Calculated properties

BiOF (space group R-3m, no. 166)
functional: G0W0+BSE
n_BSE(589 nm): 2.504
measured: BiOF (zavaritskite, P4/nmm): refractive index = 2.213 (at 589 nm)

MgSc2SnO6 (space group R3)
functional: G0W0+BSE
n_BSE(589 nm): 2.068

Sr2Sc2O5 (space group P4/mmm, no. 123)
functional: HSE06+BSE
n_BSE(589 nm): 2.070

Ba3Y4O9 (space group R3, no. 146)
functional: HSE06+BSE
n_BSE(589 nm): 2.087

Na2ZnSnSe4 (space group I-42m, no. 121), pressurized to 1 GPa
functional: G0W0+BSE
n_BSE(589 nm): 2.824

La3Y2LuO9 (space group P3m1, no. 156), ε_biax = -2.25% in the (10-10) plane, all other strains zero
functional: HSE06+BSE
n_BSE(589 nm): 2.165

MgTl2CdF6 (space group P4/mmm, no. 123), pressurized to 3 GPa
functional: HSE06+BSE
n_BSE(589 nm): 1.914

Mg4SiGeO8 (space group F-43m, no. 216)
functional: HSE06+BSE
n_BSE(589 nm): 1.785

KBiSn2O6 (space group R3, no. 146)
functional: HSE06+BSE
n_BSE(589 nm): 2.333

Al2Br3I3 (space group P-6, no. 174), pressurized to 3 GPa
functional: HSE06+BSE
n_BSE(589 nm): 2.307

KAlSe2 (space group I-42d, no. 122), pressurized to 6 GPa
functional: G0W0+BSE
n_BSE(589 nm): 2.360

Mg2GaAl3O8 (space group R3m, no. 160), ε_biax = +2.4% in the (10-10) plane
functional: G0W0+BSE
n_BSE(589 nm): 1.782

SrAt2 (space group P-3m1, no. 164)
functional: HSE06+BSE
n_BSE(589 nm): 2.273

CaBePH (space group P3m1, no. 156)
functional: HSE06+BSE
n_BSE(589 nm): 3.306

CaB4O7 (space group Cmcm), +3.6% biaxial strain in the (001) plane
functional: HSE06+BSE
n_BSE(589 nm): 1.789

hexagonal Y2O3 (space group P-3m1, no. 164), -3% uniaxial strain parallel to [11-20]
functional: HSE06+BSE
n_BSE(589 nm): 2.161
measured: unstrained Y2O3 (bixbyite, Ia-3): refractive index = 1.91 (at 589 nm)